Simulation summary

## α-cristobalite SiO₂(101) surface with 4.9 NH₂/nm², band of the rock of CH3 bonded to Si (mixed with the antisymmetric Si-C stretch of CH3 bonded to Si; the 3rd highest in wavenumber of 3 such; 2 modes per cell) at the reacting site after the step N-H* + SiMe3(NMe2) → N-SiMe3* + HNMe2, 1.6 nm² cell
DFT-PBEsol results
remark: such values missed their lab check in r2SCAN+rVV10; one of several forms of this termination; the product may have lower forms
intensity-weighted mean harmonic frequency: 665 1/cm

## AlN(101̄0) with NH₂ and H coadsorbed one per site on all first-layer Al and N atoms respectively, band of the symmetric C-H stretch of CH3 bonded to C (3 modes per cell) at the reacting site after the step N-H* + Hf(NEtMe)4 → N-Hf(NEtMe)3* + HNEtMe, 0.9 nm² cell
rev-vdW-DF2 results
remark: the product may have lower forms
intensity-weighted mean harmonic frequency: 2937 1/cm